r²SCAN run on K4CuCl5 (C2/m, monoclinic) finished: density ρ = 2.17 g/cc, signed distance to the hull of all other phases (positive above) = 25 meV per atom, cohesive energy per atom = 3.27 eV per atom
r²SCANh run on K7BaPdTa7O24 (R3m, rhombohedral) finished: average volume per atom = 12.6 Å³ per atom
r²SCAN run on TaNbAuC (R-3m) finished: elastic shear modulus = 89 GPa, modulus of elasticity = 235 GPa
r²SCAN+U run on CaCoAs2O7 (P21/c, monoclinic) finished: formation energy from the elements = -1.90 eV per atom
r²SCAN run on rhenium triboride (P-6m2, hexagonal) finished: calculated Eg = 0.00 eV
r²SCAN run on Cr3Nb9S16 (C2/m, monoclinic) (remark: the magnetic order is undecided) finished: largest atomic magnetic moment = 3.41 μB, magnetization = 0.00 T, FM stabilisation energy against the most favourable competing order = -29 meV per magnetic atom
r²SCAN run on Hf3AuGa (Pmn21, orthorhombic), neutral gallium vacancy, Ga-rich finished: ΔEf = 2.73 eV
r²SCAN+rVV10 run on Ta8Mo7S (P4mm, tetragonal) finished: formation energy from the elements = -0.29 eV per atom
r²SCAN run on ordered Ta0.5Nb0.5B2 (P6/mmm, hexagonal) finished: density ρ = 9.56 g/cc, signed distance to the hull of all other phases (positive above) = 35 meV per atom, cohesive energy per atom = 7.21 eV per atom, N(EF) = 0.32 per eV per atom
r²SCAN+rVV10 run on Zn4Sb2Te3 (P-4m2) finished: elastic shear modulus = 22 GPa, modulus of elasticity = 56 GPa
r²SCAN+rVV10 run on Ca2CuAsTe (P63/mmc, hexagonal), neutral tellurium vacancy, Te-rich finished: ΔEf = 4.08 eV
LDA run on (111) LaNiSi2 surface (Cmcm, orthorhombic), no spin finished: workfunction = 4.00 eV
r²SCAN+rVV10 run on CsMo3Se3 (P63/m, hexagonal) finished: calculated Eg = 0.00 eV
r²SCAN run on (0001) Ba3Ca2As3 surface (P63/mcm, hexagonal) (remark: on (0001), with the saddle 0.10 eV below the gas) finished: r2SCAN NH3(g) dissociative chemisorption barrier = 0.00 eV
BEEF-vdW run on FePtP6 (C2/m, monoclinic) finished: average volume per atom = 15.7 Å³ per atom
r²SCAN run on Cs4Ta7Se14 (P-6) finished: average volume per atom = 27.4 Å³ per atom
r²SCAN run on LiLa3Mg2Ag3As6 (Cm, monoclinic), neutral lanthanum vacancy finished: ΔM_tot per vacancy = 0.60 μB
r²SCAN run on (10-11) skutterudite Rh2Ge3Se3 surface (remark: may be polar) finished: surface energy γ = 0.88 J m⁻²
HSE06+D3 run on CsTaSb2 (I-42d, tetragonal) finished: calculated Eg = 0.44 eV
HSE run on Zn2GeSiAs4 (I-4, tetragonal) finished: calculated smallest valence-to-conduction band separation at the same k-point = 1.59 eV, calculated band gap including spin-orbit coupling = 1.35 eV
r²SCAN run on LiReO3 (P2/c, monoclinic) finished: average volume per atom = 10.0 Å³ per atom
r²SCAN run on (100) Li6InSn8Br24 surface (C2, monoclinic) finished: surface energy γ = 0.04 J m⁻²
r²SCAN+U run on nickel(II) orthosilicate (Pnma, orthorhombic) finished: elastic shear modulus = 81 GPa, modulus of elasticity = 208 GPa; vs measured: shear modulus = 80.7 GPa (olivine, single crystal, 298 K, Hill average of single-crystal constants, Brillouin scattering)
r²SCAN+U+rVV10 run on Ni(HNO3)(NO3)2 (Cc) (remark: the magnetic order is undecided) finished: magnetic moment per atom = 0.14 μB/atom
G0W0 from r²SCAN (with r²SCAN's spin-orbit coupling added) run on pseudowollastonite-type strontium germanate (C2/c, monoclinic) finished: calculated lowest direct G₀W₀ quasiparticle gap including SOC = 6.49 eV, calculated ΔEg (direct minus fundamental, SOC-corrected G0W0) = 0.06 eV
r²SCAN run on BaSc31S32 (P4mm) finished: density ρ = 3.67 g/cc, signed distance to the hull of all other phases (positive above) = 50 meV per atom, cohesive energy per atom = 5.54 eV per atom, N(EF) = 0.51 per eV per atom
r²SCAN run on MgNi2As2 (I4/mmm, tetragonal) finished: density ρ = 6.30 g/cc, signed distance to the hull of all other phases (positive above) = 159 meV per atom, cohesive energy per atom = 3.65 eV per atom, N(EF) = 0.43 per eV per atom
r²SCAN run on Mn3Rh4PdAgIn3 (I-4m2) finished: bulk modulus B0 = 145 GPa
r²SCAN run on (103) BeZnPo2 surface (I-42d, tetragonal) finished: surface energy γ = 0.42 J m⁻²
r²SCAN run on YCu16In8B7Se32 (P-4, tetragonal), temperature: 300 finished: c-axis phonon thermal conductivity κph at room temperature (Boltzmann transport equation, r²SCAN meta-GGA) = 1.01 W m-1 K-1
the study of a defect (r²SCAN+rVV10, along one configuration coordinate) run on MgCdSn2As4 (I-4, tetragonal), germanium atom occupying an arsenic lattice site finished: Huang–Rhys parameter S of the defect center = 5.6, room-temperature spectral width of the acceptor emission = 0.19 eV
r²SCAN run on KTi3Mo10S26 (P63/m, hexagonal) (remark: the magnetic order is undecided) finished: magnetic moment per atom = 0.00 μB/atom